Task: estimate the PBE+D3(BJ) result for Mo4S4Se3Te in P3m1.
Answer: calculated band gap 0.24 eV